Computed values

According to r²SCAN, a Zn atom (bonded to 5 O; 3.18 Å from the defect) at an O vacancy holding two H (charge +2; as one H on metal and a hydroxyl; the missing O was bonded to 2 In and 2 Zn; nearest metals Zn at 1.9 Å, In at 2.4 Å, Zn at 2.7 Å, In at 2.7 Å and Zn at 3.1 Å) in amorphous indium zinc oxide with an atomic In:Zn ratio of 1:2 (remark: such values missed their lab check; a learned potential made the glass) has a C_Q (e²qQ/h) of ⁶⁷Zn of -20.7 MHz and an EFG tensor asymmetry of 0.77.

At the r²SCAN level, a Zn atom (bonded to 4 O; 3.78 Å from the defect) at an O vacancy (charge +2; the missing O was bonded to 1 In and 3 Zn; nearest metals Zn at 1.7 Å, Zn at 1.9 Å, Zn at 2.5 Å, In at 2.7 Å and Zn at 3.3 Å) in amorphous indium zinc oxide with an atomic In:Zn ratio of 1:5 (remark: such values missed their lab check; a learned potential made the glass; includes a lasting rearrangement of the glass) shows a C_Q (e²qQ/h) of ⁶⁷Zn of -11.1 MHz and an EFG tensor asymmetry of 0.84.

At the r²SCAN level, a Zn atom (bonded to 3 O and 1 H; to 4 O without the defect; 1.67 Å from the defect) at interstitial H (charge -1; as H on metal; nearest metals Zn at 1.6 Å, Zn at 1.7 Å, Ga at 2.7 Å, Zn at 3.0 Å and Ga at 3.5 Å) in amorphous gallium zinc oxide with an atomic Ga:Zn ratio of 1:2 (remark: such values missed their lab check; a learned potential made the glass; usually not the lowest form at this charge; includes a lasting rearrangement of the glass) shows a C_Q (e²qQ/h) of ⁶⁷Zn of 16.9 MHz and an EFG tensor asymmetry of 0.31.

According to HSE06 on r2SCAN geometries, a Zn atom (bonded to 4 O; 2.81 Å from the defect) at an O vacancy holding one H (charge +1; as H on metal; the missing O was bonded to 4 Zn; nearest metals Zn at 1.8 Å, Zn at 2.1 Å, Zn at 2.7 Å, Zn at 2.8 Å and Ga at 3.5 Å) in amorphous oxide with a metal composition of In:Ga:Zn = 1:3:6 (remark: such values missed their lab check; a learned potential made the glass) has a C_Q (e²qQ/h) of ⁶⁷Zn of 39.6 MHz.

According to r²SCAN, a Zn atom (bonded to 4 O at 1.93 to 2.12 Å) (the lower in coupling of 2 such) in amorphous Ga-Zn oxide (Ga:Zn = 1:5) (defect-free, quenched sample 5) (remark: such values missed their lab check; a learned potential made the glass) has a C_Q (e²qQ/h) of ⁶⁷Zn of -21.5 MHz and an EFG tensor asymmetry of 0.39.

According to HSE06 on r2SCAN geometries, a Zn atom (bonded to 4 O; 3.89 Å from the defect) at an O vacancy with one H 2.9 Å away (charge -1; as H on metal; the missing O was bonded to 4 Zn; the metals nearest to the vacant site are Zn at 1.1 Å, Zn at 1.6 Å, Zn at 2.2 Å, Zn at 3.2 Å and Zn at 3.3 Å) in amorphous oxide with a metal composition of In:Ga:Zn = 1:1:4 (remark: such values missed their lab check; a learned potential made the glass; metals trap two of the electrons, and in HSE06 such forms are almost never as stable as charge +1; includes a lasting rearrangement of the glass) has a C_Q (e²qQ/h) of ⁶⁷Zn of 35.1 MHz.

According to r²SCAN, a Zn atom (neighbours O at 1.92, 1.92 and 2.03 Å; H at 1.70 Å; nearest metal Ga at 2.96 Å; 1.7 Å from the defect) at an O vacancy holding one H (charge -1; as H on metal; the missing O was bonded to 2 In and 2 Zn; nearest metals Zn at 1.8 Å, Zn at 1.9 Å, In at 2.4 Å, In at 3.1 Å and Zn at 3.5 Å) in amorphous oxide with a metal composition of In:Ga:Zn = 2:1:3 (remark: such values missed their lab check; a learned potential made the glass; the structure isn't a minimum in HSE06; it may ionize in a larger cell; metals trap two of the electrons, and in HSE06 such forms are almost never as stable as charge +1) has a C_Q (e²qQ/h) of ⁶⁷Zn of 22.8 MHz and an EFG tensor asymmetry of 0.63.

At the HSE06 on r2SCAN geometries level, a Zn atom (bonded to 4 O at 1.92 to 2.02 Å) in amorphous indium zinc oxide with an atomic In:Zn ratio of 2:1 (no defects, quench #5) (remark: such values missed their lab check; a learned potential made the glass) shows a C_Q (e²qQ/h) of ⁶⁷Zn of 16.8 MHz.

According to HSE06 on r2SCAN geometries, a Zn atom (bonded to 4 O at 1.91 to 2.06 Å) in amorphous indium zinc oxide with an atomic In:Zn ratio of 1:3 (no defects, quench #5) (remark: such values missed their lab check; a learned potential made the glass) has a C_Q (e²qQ/h) of ⁶⁷Zn of 29.5 MHz.

At the r²SCAN level, a Zn atom (bonded to 4 O and 1 H; to 4 O without the defect; 2.18 Å from the defect) at interstitial H (charge -1; as H on metal; nearest metals Ga at 1.7 Å, Zn at 2.2 Å, In at 2.2 Å, Zn at 2.8 Å and In at 3.1 Å) in amorphous oxide with a metal composition of In:Ga:Zn = 1:1:2 (remark: such values missed their lab check; a learned potential made the glass; usually not the lowest form at this charge) shows a C_Q (e²qQ/h) of ⁶⁷Zn of 12.5 MHz and an EFG tensor asymmetry of 0.34.

According to r²SCAN, a Zn atom (bonded to 5 O at 1.97 to 2.10 Å) in amorphous oxide with a metal composition of In:Ga:Zn = 1:4:1 (no defects, quench #7) (remark: such values missed their lab check; a learned potential made the glass) has a C_Q (e²qQ/h) of ⁶⁷Zn of 10.5 MHz and an EFG tensor asymmetry of 0.77.

At the LAK on r2SCAN geometries level, a Zn atom (bonded to 4 O; 3.08 Å from the defect) at interstitial H (charge -1; as a hydroxyl; nearest metals Ga at 2.4 Å, In at 2.5 Å, Ga at 2.5 Å, Zn at 2.6 Å and Zn at 2.6 Å) in amorphous oxide with a metal composition of In:Ga:Zn = 5:1:6 (remark: such values missed their lab check; a learned potential made the glass; it may ionize in a larger cell; metals trap two of the electrons, and in HSE06 such forms are almost never as stable as charge +1; includes a lasting rearrangement of the glass; the sign means little, as η is near 1) shows a C_Q (e²qQ/h) of ⁶⁷Zn of 20.1 MHz.

According to LAK on r2SCAN geometries, a Zn atom (bonded to 4 O; 3.56 Å from the defect) at an O vacancy holding two H (charge 0; as two H on metals; the missing O was bonded to 2 Ga and 1 Zn; nearest metals Ga at 1.7 Å, Ga at 1.9 Å, Zn at 2.0 Å, Zn at 3.0 Å and Ga at 3.1 Å) in amorphous gallium zinc oxide with an atomic Ga:Zn ratio of 2:1 (remark: such values missed their lab check; a learned potential made the glass) has a C_Q (e²qQ/h) of ⁶⁷Zn of -23.1 MHz.

According to LAK on r2SCAN geometries, a Zn atom (bonded to 5 O; 3.83 Å from the defect) at interstitial H (charge -1; as H on metal; nearest metals Ga at 1.6 Å, Ga at 1.8 Å, Ga at 2.8 Å, In at 3.0 Å and Ga at 3.2 Å) in amorphous oxide with a metal composition of In:Ga:Zn = 1:2:1 (remark: such values missed their lab check; a learned potential made the glass; usually not the lowest form at this charge) has a C_Q (e²qQ/h) of ⁶⁷Zn of 19.0 MHz.

According to r²SCAN, a Zn atom (bonded to 4 O at 1.99 to 2.01 Å) in amorphous indium zinc oxide with an atomic In:Zn ratio of 1:1 (no defects, quench #7) (remark: such values missed their lab check; a learned potential made the glass) has a C_Q (e²qQ/h) of ⁶⁷Zn of 10.3 MHz and an EFG tensor asymmetry of 0.40.

At the HSE06 on r2SCAN geometries level, a Zn atom (neighbours O at 1.92, 2.04 and 2.07 Å; H at 1.65 Å; nearest metal Zn at 3.22 Å; 1.65 Å from the defect) at an O vacancy holding one H (charge -1; as H on metal; the missing O was bonded to 3 In and 1 Zn; nearest metals In at 2.1 Å, In at 2.1 Å, Zn at 2.2 Å, In at 2.6 Å and Zn at 3.7 Å) in amorphous oxide with a metal composition of In:Ga:Zn = 10:1:1 (remark: such values missed their lab check; a learned potential made the glass; it may ionize in a larger cell; metals trap two of the electrons, and in HSE06 such forms are almost never as stable as charge +1) shows a C_Q (e²qQ/h) of ⁶⁷Zn of 28.8 MHz and an EFG tensor asymmetry of 0.66.

At the HSE06 on r2SCAN geometries level, a Zn atom (neighbours O at 1.83, 1.86 and 1.91 Å; nearest metal Ga at 2.94 Å; 2.4 Å from the defect) at an O vacancy (charge +2; the missing O was bonded to 4 Zn; nearest metals Zn at 2.3 Å, Zn at 2.4 Å, Zn at 2.4 Å, Zn at 3.3 Å and Zn at 3.4 Å) in amorphous InGaZnO4 (remark: such values missed their lab check; a learned potential made the glass) shows a C_Q (e²qQ/h) of ⁶⁷Zn of 57.2 MHz and an EFG tensor asymmetry of 0.37.

At the HSE06 on r2SCAN geometries level, a Zn atom (bonded to 4 O; 2.93 Å from the defect) at interstitial H (charge -1; as a hydroxyl; nearest metals Zn at 2.5 Å, Ga at 2.6 Å, Ga at 2.6 Å, Zn at 2.7 Å and Zn at 2.9 Å) in amorphous Ga-Zn oxide (Ga:Zn = 1:1) (remark: such values missed their lab check; a learned potential made the glass; metals trap two of the electrons) shows a C_Q (e²qQ/h) of ⁶⁷Zn of -21.0 MHz.

At the LAK on r2SCAN geometries level, a Zn atom (bonded to 4 O; 3.71 Å from the defect) at an O vacancy with one H 2.0 Å away (charge -1; as H on metal; the missing O was bonded to 1 In and 2 Ga; the metals nearest to the vacant site are In at 1.5 Å, Ga at 2.0 Å, Ga at 2.6 Å, Zn at 3.3 Å and Ga at 3.4 Å) in amorphous In-Ga-Zn oxide (In:Ga:Zn = 2:3:1) (remark: such values missed their lab check; a learned potential made the glass; it may ionize in a larger cell; metals trap two of the electrons, and in HSE06 such forms are almost never as stable as charge +1) shows a C_Q (e²qQ/h) of ⁶⁷Zn of 19.7 MHz.

According to HSE06 on r2SCAN geometries, a Zn atom (bonded to 4 O; 3.48 Å from the defect) at an O vacancy holding one H (charge -1; as H on metal; the missing O was bonded to 3 In; nearest metals In at 1.9 Å, In at 2.0 Å, In at 3.4 Å, In at 3.5 Å and Zn at 3.5 Å) in amorphous indium zinc oxide with an atomic In:Zn ratio of 5:1 (remark: such values missed their lab check; a learned potential made the glass; it may ionize in a larger cell; metals trap two of the electrons, and in HSE06 such forms are almost never as stable as charge +1) has a C_Q (e²qQ/h) of ⁶⁷Zn of 25.2 MHz.

According to r²SCAN, a Zn atom (with a share of the trapped electrons; neighbours O at 1.98, 2.02 and 2.06 Å; nearest metal In at 2.55 Å; 1.66 Å from the defect) at an O vacancy holding one H (charge -1; as H on metal; the missing O was bonded to 2 In and 2 Zn; nearest metals Zn at 1.7 Å, In at 1.9 Å, Zn at 2.2 Å, In at 2.4 Å and Zn at 3.3 Å) in amorphous oxide with a metal composition of In:Ga:Zn = 3:1:1 (remark: such values missed their lab check; a learned potential made the glass; it may ionize in a larger cell; metals trap two of the electrons, and in HSE06 such forms are almost never as stable as charge +1) has a C_Q (e²qQ/h) of ⁶⁷Zn of 11.4 MHz and an EFG tensor asymmetry of 0.87.

At the r²SCAN level, a Zn atom (bonded to 4 O; 3.25 Å from the defect) at an O vacancy holding one H (charge +1; as H on metal; the missing O was bonded to 1 In and 2 Zn; nearest metals Zn at 1.9 Å, Zn at 2.0 Å, In at 2.1 Å, In at 3.3 Å and Ga at 3.4 Å) in amorphous oxide with a metal composition of In:Ga:Zn = 3:1:2 (remark: such values missed their lab check; a learned potential made the glass) shows a C_Q (e²qQ/h) of ⁶⁷Zn of -31.5 MHz and an EFG tensor asymmetry of 0.69.